Si(111)-(2×2) with adatoms and rest atoms, originally bare, with an adsorbed HF density of 0.7 nm⁻², simulation cell with a 1.53 nm² cross-section parallel to the surface / r2SCAN+rVV10 (remark: a rebuilt layer, which a real surface needn't reach; this method missed its lab check on level shifts) / E_HOMO of the slab's top half (vs. vacuum level): -4.78 eV / vacuum-referenced CBM projected on the upper half of the slab: -4.49 eV
decomposition of surface-bound HCOOH to surface-bound HCOO and H on Rh(111) with 9.9 coadsorbed F atoms per nm², 1.01 nm² of surface per periodic cell / rev-vdW-DF2 (remark: this method missed its lab check on clean surfaces' barriers; the barrier may be too high, as the path starts above the reactants' lowest state; the clean surface's value is doubtful) / difference in gas-referenced transition-state energy between the covered and clean surfaces (covered − clean): 0.43 eV
hydroxyl-terminated monoclinic HfO2(-111) with 2.3 terminal and 2.3 bridged OH per nm², band of the Hf-O stretch of OH bonded to Hf (one mode per cell) at the reacting site after the step O-H* + O-Hf(OH)3* → (O)2Hf(OH)2* + H2O (earlier: HfCl4 binds at O-H and loses Cl as HCl, then H2O replaces the grafted group's Cl with OH, releasing HCl (three times)), cell covering 1.3 square nanometres / r2SCAN+rVV10 (remark: such values missed their lab check in r2SCAN+rVV10; the product may have lower forms) / harmonic normal-mode frequency: 691 cm⁻¹ / vibrational wavenumber in the harmonic approximation with hydrogen exchanged for deuterium: 668 cm⁻¹
cubic tungsten mononitride (space group #221), vanadium in an interstitial position / RPBE on r2SCAN geometries (remark: not checked against measurements) / dissolution energy of V, referenced to bulk V: -1.26 eV
CuAu-I ordered InGaAs2 (space group P-4m2), Pd on Ga's site, In and Ga in alternate (001) planes (the real alloy is mostly random), charge -1, atom: As with 1 Ga at 2.42 Å, 1 Pd at 2.47 Å and 2 In at 2.62 Å, 2.5 Å from the defect / r2SCAN ΔSCF (remark: such values missed their lab check; one k-point can split like atoms by about 0.3 eV) / As 3d core-level shift (CLS) referenced to the ideal bulk crystal: -0.51 eV / As 3d initial-state CLS vs. defect-free bulk: -0.34 eV / screening contribution to the As 3d binding-energy shift with respect to the pristine crystal: -0.17 eV
gaseous SiF3SCH3 / ωB97X-D3(BJ) / permanent electric dipole moment (μ): 2.48 D
2H-aluminium nitride, nearest-neighbor Si_Al–Ti_Al pair, charge 0, spin 1, about C1 symmetry, nucleus: N with 3 Al at 1.84 to 1.85 Å and 1 Ti at 2.18 Å, 2.18 Å from the atom with the most spin / r2SCAN on HSE06 geometries (remark: in a test radical the isotropic part was over 25% off the all-electron value) / isotropic part of the nitrogen-14 hyperfine tensor: -1.40 MHz / ¹⁴N dipolar HFCC A_dip (A∥ = A_iso + 2A_dip): 0.24 MHz
LaF3(0001), ligand transfer F* + AlCl(CH3)2 → CH3* + AlFCl(CH3), which hands CH3 to a top La atom (originally bonded to 9 F; already with 2 CH3 in place of as many F), 1.33 nm² cell / r2SCAN+rVV10 (remark: the ligand ends on another atom) / zero-point vibrational energy correction to the overall reaction energy, separated reactants to separated products: -0.02 eV
CH3CHI adsorbed on O-precovered Mo(110) with 10.7 O atoms per nm², 1.12 nm² of surface per periodic cell / optB88-vdW//rev-vdW-DF2 (remark: the same calculation in rev-vdW-DF2 missed its lab check on clean surfaces; the layer rearranges into a higher form than its reference, and a lower one may exist; an adsorbed state may be short-lived; the layer has a lower arrangement that the search missed) / reaction energy to form it from the gases CH4, HI and H2: 0.84 eV
cadmium-doped germanium (Fd-3m) with a substitutional dopant concentration of 6.8×10²⁰ cm⁻³ (1.56 at.%), periodically repeated neutral dopants, lattice constants fixed at the undoped r2SCAN values, no SOC, L-point conduction band edge / r2SCAN (remark: not checked against measurements) / hole Fermi energy E_v − E_F of the undoped host at equal hole density in the rigid-band approximation: 0.495 eV / Fermi-level density of states N(E_F) for the same number of holes in rigid host bands: 4.8e+21 per eV per cm³
orthorhombic titanium disilicide (space group #70), Ar bound to the Si vacancy, Ar coordinated by 5 Ti and 9 Si, vacancy formation energy included, Ar referenced to Ar gas and removed Si to elemental Si / r2SCAN (remark: not checked against measurements) / solution energy without ZPE correction: 6.30 eV / ZPE-corrected solution energy: 6.34 eV
reaction Ta((CH3)3CN)(HN(CH3)2)(N(CH3)2)2(NH)* → Ta((CH3)3CN)(N(CH3)2)2(NH)* + HN(CH3)2* on N-terminated ε-TaN(10-11) / harmonic transition-state theory on r2SCAN+rVV10//rev-vdW-DF2 (remark: the same calculation in rev-vdW-DF2 missed its lab check on barriers; only an estimate, as no saddle converged) / log10(k_1/s⁻¹), forward step, T = 200 °C: 6.7 / log10(k_1/s⁻¹), forward step, T = 300 °C: 7.8 / log10(k_1/s⁻¹), forward step, T = 400 °C: 8.6 / log10(k_rev/s⁻¹) at 300 °C, per site at unit coverages: -9.4